Simulation summary

HSE06-D3(BJ)//r2SCAN+rVV10 gives Mo(CO)6 adsorbed on a full inhibitor layer of hexafluoroacetylacetone (enol) (bound by Hhfac + NH2* → C5HO2F6* + NH3; 1.7 per nm²) on amorphous Si3N4 film surface with NH2 and NH site densities of 4.3 and 4.3 nm⁻², respectively (1.16 nm² cell) (remark: not checked against measurements; one patch of a glass that a learned potential made; the slab has a lower form) a molecular adsorption energy (negative if bound) of -0.41 eV.

rev-vdW-DF2 gives the reaction CH3CH2CH2* → CH3CHCH2* + H* on Ru(10-15) a C-H distance in the transition state (breaking bond) of 1.44 Å, a magnitude of the transition state's imaginary frequency (rigid slab) of 695 cm-1, a net Bader charge on the adsorbate in the transition state of -0.22 e and a zero-point correction to the forward barrier of -0.09 eV.

r2SCAN predicts that a Zn atom (neighbours O at 1.93, 1.94, 1.98 and 2.02 Å; nearest metal In at 2.93 Å; 3.76 Å from the defect) at an O vacancy (charge +2; the missing O was bonded to 2 In and 2 Zn; nearest metals Zn at 1.6 Å, Zn at 1.9 Å, In at 2.5 Å, In at 2.6 Å and Ga at 3.0 Å) in amorphous InGaZnO4 generated with a cooling rate of 270 K/ps (remark: not checked against measurements; a learned potential made the glass; includes a lasting rearrangement of the glass; without the cell's charged background, about 0.2 eV higher per unit of positive charge; with the core hole its sign may differ) has an initial-state Zn 1s binding-energy shift (relative to its element's mean in the defect-free film) of -0.36 eV and an initial-state Zn 1s binding-energy shift (relative to the same atom without the defect) of -0.45 eV.

r2SCAN on r2SCAN+rVV10 geometries predicts that the reaction Si-O + NH3 → Si-NH2 + H-O of one molecule with one Si-O bond in a-SiO2 (1 OH per 6 Si, Si36O75H6 supercell) (mean over 3 typical bonds) (remark: the same calculation in r2SCAN+rVV10 missed its lab check on reaction energies; the glass is a bond-switching model) has a reaction energy (from the free gas and the empty glass, negative if favourable) of 1.16 eV.

PBEsol ΔSCF on r2SCAN+rVV10 geometries predicts that an N atom (bonded to 2 C and Zr, and to Mo of the surface; one of 3 alike) of intact adsorbed ZrCp(NMe2)3 on p(2×1)-O/Mo(110) (0.5 ML, threefold hollow) (coverage 0.89 per nm²) (remark: not checked against measurements; at best metastable, as a reacted form is lower) has a core-level N 1s binding-energy shift (relative to N bonded to 2 C and Zr in gaseous ZrCp(NMe2)3, after adding the adsorbate-free surface's work function) of 0.20 eV.

r2SCAN+rVV10 predicts that one N2 molecule in normal-density amorphous SiO2 generated by bond switching (at one cell's bottleneck, in a ring of 10 Si and 10 O atoms, centred 2.62 Å from the nearest atom of the undisturbed glass, closest contact N to O 2.61 Å, at the transition state) (remark: the glass is a bond-switching model) has a Bader charge of the molecule of -0.02 e, a bond length in the molecule of 1.112 Å, a largest displacement of an atom of the glass of 0.16 Å and a strain energy of the glass of 0.11 eV.

PBEsol predicts that the band of the Ge-Cl stretch of Cl bonded to Ge (4 modes per cell) on Cl-passivated Si0.5Ge0.5(100)-2×1 surface with one Cl atom per dimer atom (1.2 nm² cell) (remark: one random arrangement of the alloy) has a harmonic wavenumber (intensity-weighted mean) of 395 cm-1.

optB88-vdW//rev-vdW-DF2 gives the reaction Mo(C6H6)2* → Mo(cyclo[CCHCHCHCHCH])(C6H6)* + H* on Si-terminated hexagonal MoSi2(10-11) (remark: the same calculation in rev-vdW-DF2 missed its lab check) an activation barrier from the adsorbed reactant of 1.24 eV and an energy of the transition state relative to the gas-phase reactant of -0.11 eV.

B2GP-PLYP-D3(BJ)//ωB97X-D3(BJ) predicts that the gas-phase dissociative ionization e⁻ + Zn(dmae)2 → Zn(dmae)⁺ + dmae + 2 e⁻ (dmae: 2-dimethylaminoethoxo) (remark: not checked against measurements) has a thermochemical threshold energy at 0 K of 10.91 eV.

r2SCAN gives a Ga atom (bonded to 5 O; 2.69 Å from the defect) at an O vacancy holding two H (charge +2; as one H on metal and a hydroxyl; the missing O was bonded to 3 Ga; nearest metals Ga at 1.8 Å, Ga at 1.8 Å, Ga at 2.6 Å, Ga at 3.1 Å and Ga at 3.5 Å) in amorphous Ga2O3 (remark: such values missed their lab check; a learned potential made the glass) a quadrupole coupling C_Q of ⁷¹Ga of 23.6 MHz and a field-gradient asymmetry η of 0.79.

r2SCAN+rVV10 gives the Al(111)/w-AlN(0001)/Al(111) capacitor in short circuit (10 cation planes thick, fcc Al strained to fit the film, abrupt single-domain model, at the interface that the polarization points toward) (remark: not checked against measurements; an electrode reconstructed) a distance from the film's outermost cations to the electrode's first plane of 2.59 Å, a buckling of the electrode's first plane of 0.16 Å, a Bader charge of the nearer half of the electrode of -3.35 e/nm², a mean Bader charge of the film's outermost N of -2.41 e and a greatest height of the film's N beyond its outermost cations of -0.59 Å.

HSE06-D3(BJ)//r2SCAN+rVV10 predicts that the reaction Cl* + H* → HCl(g) (recombinative desorption) with one atom from each of two neighbouring top atoms that aren't dimerised (SiH-Cl and SiH-H) on otherwise H-covered Si(001)-2×1, strained by −1.5% in its plane (2.29 nm² cell) (remark: not checked against measurements) has a reaction energy (to the separated products) of 0.89 eV, a reaction energy (to the adsorbed products, before desorption) of 0.73 eV and a desorption energy of the gaseous product of 0.17 eV.

scalar-relativistic Hartree-Fock predicts that a free pair of neutral scandium and chromium atoms (lowest electronic state found, relative to the separate atoms) (remark: not checked against measurements) has an interaction energy (1.1 Å apart) of 46.61 eV, an interaction energy (1.2 Å apart) of 31.09 eV, an interaction energy (1.3 Å apart) of 21.23 eV, an interaction energy (1.4 Å apart) of 14.98 eV, an interaction energy (1.5 Å apart) of 10.91 eV and an interaction energy (1.6 Å apart) of 8.160 eV.

harmonic transition-state theory on RPBE//rev-vdW-DF2 gives the reaction TiCpCl2* → TiCl2* + (Cp)* on Si-terminated C49-TiSi2(021) (axes a < c < b) (remark: a much lower path may exist; DFT didn't follow the whole path) a log10 of the backward rate constant in s⁻¹ (300 °C, per site at unit coverages) of 8.6.

r2SCAN+rVV10 predicts that single-layer GaS covered by an antiparallel PtS2 monolayer in the AbbA AcB arrangement (sites lettered from the bottom, anions in capitals, strained to a common lattice) (remark: not checked against measurements) has an energy relative to AbbA BaC stacking of 71.43 meV per unit cell, an interlayer spacing between the facing atomic planes of 3.765 Å and an electrostatic potential step (vacuum above minus below) of -51.4 mV.

r2SCAN gives F interstitial in amorphous In-Ga-O (In:Ga = 1:1) (at a site where it rests at charge -1 as a fluoride ion, with F bonded to In at 2.17 Å, In at 2.24 Å, In at 2.33 Å, Fermi level at the conduction band minimum, against ½F2) (remark: a learned potential made the glass; not checked against measurements; one site in one model) a formation energy (charge -1) of -2.87 eV.

LAK on r2SCAN+rVV10 geometries gives 2H-WSe2 (space group P63/mmc) with V replacing 2% of the W atoms (3.2×10²⁰ cm⁻³) (bulk layered crystal, periodic array of neutral dopants, at the undoped r2SCAN+rVV10 lattice, no spin-orbit coupling) (remark: not checked against measurements) a number of free holes per dopant of 1.

ωB97X-D3(BJ) gives the product complex of the gas-phase protolysis RhCl(CO)2 + HI → RhI(CO)2 + HCl (singlet) a Rh-Cl distance (bond that the reaction breaks) of 2.45 Å, a Rh-Cl Mayer bond order (bond that the reaction breaks) of 0.40, a H-I distance (bond that the reaction breaks) of 2.52 Å, a H-I Mayer bond order (bond that the reaction breaks) of 0.12, a Rh-I distance (bond that the reaction forms) of 2.61 Å and a Rh-I Mayer bond order (bond that the reaction forms) of 0.72.

B2GP-PLYP-D3(BJ)//ωB97X-D3(BJ) gives the gas-phase dissociative electron attachment e⁻ + Co(NMe2)2 → Co(NMe2)⁻ + NMe2 (remark: not checked against measurements) a thermochemical threshold energy at 0 K of 2.11 eV.

r2SCAN+rVV10 gives the reaction O(surface) + 1/2 S2(g) → S(surface) + 1/2 O2(g) on initially clean w-ZnO(10-10) with 8.9 nm⁻² O exchanged for S (1.34 nm² cell) (remark: not checked against measurements; a rebuilt layer, which a real surface needn't reach) a mean reaction energy (from zero up to this coverage) of 0.81 eV.

scalar-relativistic r2SCAN gives an isolated pair of neutral Ca and Ba atoms (lowest electronic state found) an energy of the next electron configuration found above the lowest (1.4 Å apart) of 0.02 eV, an energy of the next electron configuration found above the lowest (1.5 Å apart) of 0.03 eV, an energy of the next electron configuration found above the lowest (1.8 Å apart) of 0.29 eV, an energy of the next electron configuration found above the lowest (2 Å apart) of 0.62 eV, an energy of the next electron configuration found above the lowest (2.2 Å apart) of 0.78 eV and an energy of the next electron configuration found above the lowest (2.4 Å apart) of 0.58 eV.

HISS gives an O vacancy with added 2 H near the interface of amorphous SiO2 on amorphous InGaZnO4 (model 2) (5.7 Å into the amorphous SiO2 from interface 2) (remark: one site in one model; shallow levels aren't counted; the passivant doesn't stay bonded at the defect; includes a wider rearrangement of the stack) a stable charge with the Fermi level at the VBM of amorphous InGaZnO4 of 4 e and a stable charge with the Fermi level at the CBM of amorphous InGaZnO4 of 0.00 e.

HSE06 + Boltzmann transport with a constant mean free path predicts that Ta3S2 [Aem2] (r2SCAN structure, axes c < a < b) (remark: not checked against measurements; its Fermi surface is small, so slight doping could change this greatly; it may really have a gap in this method) has a transverse orbital magnetoresistance Δρ/ρ (averaged over three axes, with field times mean free path at 100 T nm) of 5.8 %, a transverse orbital magnetoresistance Δρ/ρ (averaged over three axes, with field times mean free path at 1000 T nm) of 220 %, a longitudinal orbital magnetoresistance Δρ/ρ (averaged over three axes, with field times mean free path at 100 T nm) of 2.4 % and a longitudinal orbital magnetoresistance Δρ/ρ (averaged over three axes, with field times mean free path at 1000 T nm) of 28 %.

r2SCAN+rVV10 predicts that HfI4/O-terminated TiN(111), the O filling every site of the would-be next N layer (coverage 1.08 per nm², reacted: split into HfI3 (on O and Ti) and I (on Ti), 1 Hf-I bond opened) (remark: not checked against measurements; an idealized termination; other products may be lower) has a reactive adsorption energy from the gas (negative if exothermic) of -1.78 eV.